Calculations on ZrNi₆Ge₆ (P3̄1m) with DFT-PBEsol yield a density of states within about 0.4 eV of the Fermi level of 0.625 states/eV per atom.
With DFT-HSE06, we obtain for a substitutional Hg impurity at the Al site (site 1 of 3) in Pt₂NiAl₃ (P4̄m2) (substituted fraction x = 1/12) a density of states within about 0.4 eV of the Fermi level of 0.353 states/eV per atom.
Calculations on a substitutional N impurity at the C site in TiCrC₂ (P6₃/mmc) (substituted fraction x = 1/16) with DFT-HSE06 yield a density of states within about 0.4 eV of the Fermi level of 0.136 states/eV per atom.
Calculations on Mo₆PtNi (P4/mmm) with vdW-DF3-opt1 yield a density of states within about 0.4 eV of the Fermi level of 0.896 states/eV per atom.
Calculations on Mn₂Ni₅Ge (Pbam) with DFT-r2SCAN yield a density of states within about 0.4 eV of the Fermi level of 0.414 states/eV per atom, a spin polarisation near the Fermi level of -9.60 % and a largest spin moment on one atom of 3.724 μB.
Calculations on W₂B₃ (Imm2) with DFT-PBEsol yield a density of states within about 0.4 eV of the Fermi level of 0.267 states/eV per atom.
Calculations on Mo substituting for V in 1T-VS2 (P-3m1) (1 in 9) with rVV10 yield a density of states within about 0.4 eV of the Fermi level of 0.572 states/eV per atom, a spin polarisation near the Fermi level of 12.83 %, a net spin moment of the cell of 2.627 μB and a largest spin moment on one atom of 0.362 μB.
Calculations on a neutral missing Si atom (next to 1 Ge and 3 Sn) in ordered Sn₀.₂Ge₀.₂Si₀.₆ (C2/m) (30-atom supercell) with DFT-r2SCAN yield a density of states within about 0.4 eV of the Fermi level of 0.186 states/eV per atom.